Simulation summary

- aqueous cleavage of the Ga-O bond of Ga(OH)2(H2O)-OIn(OH)2(H2O) (a cluster model of an oxide of In, Ga, Zn or Sn, such as IGZO or ITO) by F⁻, 3 additional explicit water molecules, 1 M etchant, pathway in which the metal first binds the incoming group: ωB97M-V/C-PCM//B3LYP-D4 (remark: this method missed its lab check; the metal has fewer neighbors than in many solids, so may react far more easily than its film; the metal may hold too few waters; ωB97M-V's barriers on metals are below measured ones; forms with a further bridge, which can be much lower, were left out) Gibbs energy of activation at 25 °C taken as the largest increase from the reactants or any preceding minimum 27.0 kJ mol⁻¹
- monoclinic HfO₂, vacancy–Ba defect pair (V_O–Ba_Hf), O site with 3 Hf ligands, mean bond length 2.08 Å, net spin moment 1 μB when the charge is +1 and 0 μB when it is 0: HISS (remark: one charge is never the lowest (negative U)) ΔQ (+1/0) 3.01 amu^½ Å, max. atomic displacement, +1/0 0.29 Å
- rutile (TiO₂), Tc substituting for Ti, charge 0, spin 3/2, about D2h symmetry, nucleus: O with 2 Ti at 1.95 Å and 1 Tc at 2.00 Å, 2.0 Å from the atom with the most spin, mean of 2 alike: r2SCAN on HSE06 geometries (remark: in a test radical the isotropic part was over 25% off the all-electron value) ¹⁷O hyperfine coupling (Axx + Ayy + Azz)/3 -0.78 MHz, electron–nuclear dipolar coupling constant T for ¹⁷O (A∥ = A_iso + 2T) 1.35 MHz
- Ti_W in free-standing monolayer 2H-WSe₂ under 2% biaxial compressive strain: r2SCAN+rVV10 (remark: such values missed their lab check) (−1/−2) double acceptor level above the valence band 1.48 eV, (−1/−2) double acceptor level below the conduction band 0.29 eV, vacuum-referenced (-1/-2) charge transition level -3.79 eV
- polar Pca2₁ phase of HfO₂ with 6.25 cat.% Sc and 6.25 cat.% V, σ = 0, Hf₂₈Sc₂V₂O₆₄ SQS (one configuration), monodomain, direction 1 = longest axis, direction 3 = +P defined from the fluorite structure: GGA-PBEsol (remark: not checked against measurements) thin-film piezoelectric coefficient d33,f along c, substrate-clamped -4.71 pm/V
- AbC AcB-stacked antiparallel bilayer MgBr₂, stacking written from the bottom layer up, anion sites capitalized: optB86b-vdW (remark: not checked against measurements) VBM relative to the vacuum level above -7.444 eV, conduction band edge with respect to the vacuum level above the slab -2.834 eV
- elementary step cyclo[C(CH₂CH₃)(SiCl)CHCHCHCH]* → C5H4Et* + SiCl* on the CoSi₂(110) surface terminated by both cobalt and silicon: RPBE//rev-vdW-DF2 (remark: not checked against measurements) ΔrE for separately adsorbed species -0.55 eV
- the reaction CH2C* → CH2* + C* on Al/Cu-terminated θ-CuAl2(101): r2SCAN+rVV10//rev-vdW-DF2 (remark: the same calculation in rev-vdW-DF2 missed its lab check; the surface itself rearranges) reaction barrier measured from the adsorbed reactant 1.68 eV
- gas-phase ion-pair formation e⁻ + CuCl(PMe3) → CuCl⁻ + PMe3⁺ + e⁻: CCSD(T)//ωB97X-D3(BJ) (remark: not checked against measurements) thermodynamic threshold (T = 0 K) 8.98 eV
- alpha-Al₂O₃ (R-3c, no. 167), Y–Ge defect pair (Y_Al–Ge_Al), charge 0, spin 1/2, about C3 symmetry, nucleus: O with 4 Al at 1.86 to 2.00 Å, 4.73 Å from the atom with the most spin, mean of 3 alike: r2SCAN on HSE06 geometries (remark: this charge is never the stable one) ¹⁷O quadrupole coupling constant 2.41 MHz, Voronoi spin population of the atom 0.004 electrons
- the gas-phase dissociation IrCp(NCMe) → Ir(NCMe) + Cp, NCMe: acetonitrile: B2GP-PLYP-D3(BJ)//ωB97X-D3(BJ) (remark: not checked against measurements) bond cleavage energy at 0 K 4.99 eV
- GaN(10-10) whose top Ga and N atoms carry one NH₂ and one H respectively, after adsorbing 1.0 HCl per nm², in-plane supercell area: 0.99 nm2: rev-vdW-DF2//r2SCAN+rVV10 E_vac(modified) − E_vac(unmodified), each relative to the potential deep in the slab 0.78 eV
- ordered Ga₀.₈₇₅Al₀.₁₂₅As (F-43m, no. 216), Ta substituting for Ga, ordered alloy, Wyckoff position 4a, coordinated by 4 As at an average distance of 2.46 Å: r2SCAN with HSE06 band edges (remark: a charge may not be stable) q_max (stable charge states) 2 e
- gaseous BMe(NH3), name: ammine(methyl)boron: G0W0@ωB97X-D3(BJ)//ωB97X-D3(BJ) (remark: not checked against measurements) binding energy of occupied level 6, counted from the highest, with levels of like energy grouped 22.4 eV, binding energy of occupied level 7, counted from the highest, with levels of like energy grouped 30.1 eV
- Si(CH₃)(NH₂)₂–NHSiH₃ + H2O (aqueous Si–N cleavage assisted by NH₃, SiCN cluster model), with 3 extra explicit water molecules and 1 M etchant, via an associative route: ωB97M-V/C-PCM//B3LYP-D4 (remark: this method missed its lab check; ωB97M-V's Si-N barriers are far below those from measured etch rates) Gibbs energy of activation at 25 °C taken as the largest increase from the reactants or any preceding minimum 86.0 kJ mol⁻¹, log10 of the pseudo-first-order Eyring rate constant per bond in s⁻¹ at 25 °C and 1 mol/L etchant -2.3
- amorphous Ga-Zn oxide (Ga:Zn = 2:1), H atom (neighbours Ga at 1.55 Å (which has 4 O); nearest O at 2.77 and 2.79 Å) at an O vacancy holding one H (charge +1; as H on metal; the missing O was bonded to 2 Ga and 1 Zn; nearest metals Ga at 1.7 Å, Zn at 3.0 Å, Ga at 3.0 Å, Ga at 3.2 Å and Ga at 3.5 Å): LAK on r2SCAN geometries (remark: such values missed their lab check, which had only other elements; a learned potential made the glass; includes a lasting rearrangement of the glass) C_Q(²H) 0.081 MHz, quadrupolar asymmetry 0.02
- reaction Si₃H₈* → SiH₃SiHSiH₃* + H* on Ru/Si-terminated CsCl-type RuSi(110) with 3.1 PF₃ per nm² preadsorbed, periodic surface cell of 0.97 square nanometres: harmonic transition-state theory on r2SCAN+rVV10//rev-vdW-DF2 (remark: the same calculation in rev-vdW-DF2 missed its lab check on clean surfaces' barriers) common logarithm of the reaction probability per surface collision from the gas phase at 300 °C, layer blocking not included 0.0
- alpha-quartz SiO2 (P3221), Ga on Si's site next to Sn on Si's site, charge 0, spin 1/2, about C1 symmetry, nucleus: Sn with 4 O at 1.89 to 2.00 Å, part of the defect, 2.0 Å from the atom with the most spin: DD-PBE0 on HSE06 geometries Voronoi spin population of the atom -0.007 electrons
- the reaction CH3CH2OH* → CH2CH2OH* + H* on Ir(111) precovered with 3.1 acac per nm², 1.61 nm² cell, acac: acetylacetonate: r2SCAN+rVV10//rev-vdW-DF2 (remark: the same calculation in rev-vdW-DF2 missed its lab check on clean surfaces' barriers; the layer has a lower arrangement that the search missed; the layer rearranges into a higher form than its reference, and a lower one may exist; the search may have missed a lower arrangement of the layer; the clean surface's cell may differ in width) transition-state destabilization relative to the clean surface, both energies referenced to the gas (positive = less stable) 0.83 eV
- O interstitial in amorphous In-Ga-Zn-O (In:Ga:Zn = 3:1:1), where, in charge state 0, a peroxide bond joins an O lying 2.23 and 2.26 Å from two In atoms to an O lying 2.08 Å from In and 2.14 Å from Ga: HISS (remark: a learned potential made the glass; not checked against measurements, and a related check on crystals missed; one site in one model; includes a lasting rearrangement of the glass) (0/−2) transition level below the conduction band 0.82 eV
- wurtzite Zn0.67Mg0.33O with Ce on 2.08% of the cation sites and compensating vacancies on 2.08% of the cation sites, stress-free, one quasi-random Zn30Mg16CeO48 cell, uniform polarization reversal through the layered hexagonal structure: r²SCAN (remark: the same calculation in r2SCAN+rVV10 missed its lab check; probably an upper bound; real films switch at far lower fields) homogeneous-switching coercive field from the path's steepest slope, forward 14.5 MV/cm, Ec,int from the path's maximum slope, backward direction 12.2 MV/cm
- N substituting for O near the a-Al₂O₃/a-InGaZnO₄ interface, 0.6 Å from interface 2 in a-InGaZnO₄, coordinated by 1 Al, 1 Ga and 1 In: TASK (remark: one site in one model; the glass itself may hold the carrier; the same calculation in HSE06 missed its lab check) thermodynamic transition level ε(0/-1) relative to the valence band maximum of amorphous InGaZnO₄ 1.63 eV
- a-In-Zn-O (cation ratio In:Zn = 1:5), Zn atom (bonded to 4 O; 3.19 Å from the defect) at interstitial H (charge +1; as a hydroxyl; nearest metals Zn at 2.2 Å, Zn at 2.3 Å, Zn at 2.5 Å, Zn at 2.8 Å and Zn at 2.9 Å): r²SCAN (remark: not checked against measurements; a learned potential made the glass; without the cell's charged background, about 0.2 eV higher per unit of positive charge; with the core hole its sign may differ) Zn 1s BE shift (initial state only) vs. mean Zn BE of the defect-free film -0.20 eV, ΔEB(Zn 1s, initial state) with respect to the same site in the defect-free cell -0.05 eV
- 4H-SiC, P–B defect pair (P_Si–B_C), 4H polytype, charge +1, spin 1/2, on the quasi-cubic site of C and the quasi-cubic site of Si, about C1 symmetry, nucleus: P with 3 C at 1.82 Å and 1 B at 1.87 Å, part of the defect, 1.87 Å from the atom with the most spin: DD-PBE0 on HSE06 geometries (remark: the isotropic part lacks core polarization) isotropic component of the phosphorus-31 hyperfine tensor -37.9 MHz, b(³¹P) (A∥ = a + 2b) -1.19 MHz
- bare m-ZrO₂(-111) surface, C atom (bonded to N and 3 C; one of 2 alike) of intact adsorbed SiH2(NHtBu)2, 0.75 nm⁻² coverage: r2SCAN+rVV10 C–N bond length 1.49 Å, lower end of the C–C bond-length range 1.52 Å, longest C–C bond length 1.53 Å, height above the topmost non-hydrogen atom of the adsorbate-free surface 2.4 Å
- a-InGaZnO₄ (cooling rate 3 K/ps), Zn atom (bonded to 4 O; 3.04 Å from the defect) at interstitial H (charge +1; as a hydroxyl; nearest metals Ga at 2.4 Å, Zn at 2.5 Å, In at 2.9 Å, Zn at 3.0 Å and Ga at 3.3 Å): r²SCAN (remark: such values missed their lab check; a learned potential made the glass) electric quadrupole interaction constant C_Q(⁶⁷Zn) -16.2 MHz, quadrupolar asymmetry 0.46
- bare zinc-blende ZnS(110), etch step HCl(g) → Cl (on 1 Zn) + H (on 1 S), with the surface's Zn-S parted (HCl splitting its H-Cl bond, starting over Zn and S), lateral cell size: 1.22 nm²: r2SCAN+rVV10 outward dipole moment of the cell at the TS relative to the unreacted surface -0.19 e Å, change in outward dipole moment per cell from the initial surface to the adsorbed products -0.30 e Å
- reaction AlH2(iPr-amd)* → AlH(iPr-amd)* + H* on Al-terminated NiAl(100), iPr-amd: N,N'-diisopropylacetamidinate: r2SCAN+rVV10//rev-vdW-DF2 (remark: this method puts whole depositions too far uphill) ΔrE for separately adsorbed species -0.11 eV
- adsorbate-free AlN(10-10), reaction PH3(g) → PH2* + H* (dissociative adsorption; PH2 goes to the Al atom and H to the N atom) at two bonded surface atoms (bare Al and bare N), computational cell spanning 1.23 nm^2: RPBE//r2SCAN+rVV10 (remark: r2SCAN+rVV10 missed its lab check on barriers) barrier height ΔE‡ referenced to the adsorbed reactant state 0.83 eV, energy of the transition state with respect to the infinitely separated reactants 0.25 eV, activation barrier for the reverse reaction 2.08 eV
- (Y, V) co-doped monoclinic Hf₀.₅Zr₀.₅O₂ (P21/c) with 9.38% Y and 9.38% V on the cation sites, fully relaxed, single Hf₁₃Zr₁₃Y₃V₃O₆₄ SQS: GGA-PBEsol (remark: not checked against measurements) shortest lattice parameter of the pseudocubic cell 5.110 Å, intermediate pseudo-cubic cell parameter 5.164 Å, longest pseudocubic lattice parameter 5.337 Å
- β-Si₃N₄(0001) surface terminated with 6.0 NH₂ and 6.0 NH per nm², band of the Si-N stretch of NH2 bonded to Si (one mode per cell) at the reacting site before the step N-MoCl4* + NH3 → N-MoCl3(NH2)* + HCl (earlier: MoCl5 binds at N-H and loses Cl as HCl; one surface proton had also moved), slab model with a cell area of 1.5 nm²: rev-vdW-DF2 (remark: not checked against measurements) IR intensity per cell from the dynamic dipole normal to the surface 11 km/mol
- gas-phase ion-pair formation e⁻ + HiPr-fmd → iPr-fmd⁺ (rearranged) + H⁻ + e⁻, parent molecule: N,N'-diisopropylformamidine: CCSD(T)//ωB97X-D3(BJ) (remark: not checked against measurements) thermodynamic threshold (T = 0 K) 9.00 eV